Computed values

Q: What does PBEsol + non-self-consistent spin-orbit coupling on rescaled r2SCAN geometries give for a free-standing 0.95 nm diameter [2-1-10] nanowire of IrAl$_3$ [P6$_3$/mmc, hexagonal] (longitudinal transport at 300 K, one 20-atom Al$_{15}$Ir$_5$ unit per period) (remark: not checked against measurements)?
A: The G$_{ball}$ is 4.03 G₀, the Sharvin conductance per unit cross section G$_{Sh}$/A is 0.437 ×10¹⁵ S/m², the (G$_{bal}$/A)/(G$_{bal}$/A)_bulk is 1.64 and the electrical conductivity normalized to the bulk value for the same constant relaxation time is 1.08.

Q: What does optB88-vdW//rev-vdW-DF2 give for the reaction Ni(tmeda)* → Ni(CH3N(CH3)CH2CHN(CH3)CH3)* + H* on Al-terminated NiAl(100) (tmeda: tetramethylethylenediamine) (remark: this method puts whole depositions too far uphill)?
A: The Δ$_r$E for separately adsorbed species is -0.49 eV.

Q: What does HSE06 ΔSCF on r2SCAN geometries give for a metal with a share of the trapped electrons at interstitial H (charge -1; with two electrons trapped on metals) in amorphous In-Zn oxide (In:Zn = 2:1) (remark: not checked against measurements; a learned potential made the glass; most sites may ionize in a larger cell; some sites aren't minima in HSE06; some sites include a lasting rearrangement of the glass; most sites are probably less stable than at charge +1)?
A: The site-to-site variation (1σ) in the Zn 2p core-level shift across the 6 sites where the atom in question is Zn is 0.29 eV.

Task: estimate the LAK on r2SCAN geometries result for an O atom (bonded to 2 Ga and 1 Zn; 3.68 Å from the defect) at an O vacancy (charge +2; the missing O was bonded to 2 Ga and 1 Zn; nearest metals Zn at 2.0 Å, Ga at 2.3 Å, Ga at 2.6 Å, In at 3.0 Å and Ga at 3.7 Å) in amorphous In-Ga-Zn oxide (In:Ga:Zn = 1:4:1) (remark: such values missed their lab check; a learned potential made the glass; includes a lasting rearrangement of the glass).
Answer: ¹⁷O quadrupolar coupling constant C_Q 4.98 MHz

Q: What does DD-r2SCAN give for a defect pair of antisite zinc on the gallium sublattice and nitrogen incorporated on the oxygen sublattice in IGZO [P2/m, monoclinic] (cation-ordered structure, O site coordinated by 1 Ga + 3 In, average distance 2.15 Å, total magnetic moment 1 μB for q = +3 and 2 μB for q = +2, metastable configuration for q = +2) (remark: it has rearranged away from the named sites; an unsure charge correction; such barriers missed their lab check, and real ones can be far lower)?
A: The classical hole capture barrier at charge +2 from the configuration coordinate diagram is 1.15 eV.

Task: estimate the rev-vdW-DF2 with HSE06 band edges result for lanthanum incorporated on the tin sublattice in inverse spinel zinc orthostannate [P4$_1$22, tetragonal] (chemical potentials referenced to the elemental phases) (remark: not checked against measurements).
Answer: midgap formation energy -1.23 eV and thermodynamically stable charge state at E$_F$ = E$_{VBM}$ + E$_g$/2 -1 e

Task: estimate the r2SCAN+rVV10 result for the etch step Cl2(g) → Cl (on 1 O and 1 Zn) + Cl (on 2 Zn), with the surface's Zn-O formed, and Zn-O parted (Cl2 breaking its Cl-Cl bond) on bare wz-ZnO(10$\bar{1}$0) slab (periodic slab with a lateral area of 1.34 nm²).
Answer: zero-point energy correction to the barrier relative to the adsorbed reactant -0.05 eV, ΔZPE (separated reactants → TS) -0.03 eV, vibrational zero-point correction to ΔE$_{ads}$ of the unreacted molecule 0.02 eV and zero-point energy difference, product minus isolated reactants 0.00 eV

Q: What does r2SCAN+rVV10 give for the reaction Si-O + HF → Si-F + H-O of one molecule with one Si-O bond in a-La$_2$Si$_2$O$_7$ (single bond site chosen for a low-lying transition state (Si–O, 1.63 Å), Si attacked with 4 O bonded, O leaving with 1 Si and 2 La bonded at 94° and 133° to the bond, in the final (product) state) (remark: a learned potential made the glass; other bonds change too; the molecule splits at another bond first; the attacked bond doesn't fully break)?
A: The internuclear distance r between the attacked silicon and the leaving oxygen is 1.73 Å, the distance between the attacked Si and the F of the molecule is 1.82 Å, the separation of the migrating hydrogen from the molecule-derived fluorine is 2.17 Å and the separation between the departing oxygen and the hydrogen being transferred is 0.98 Å.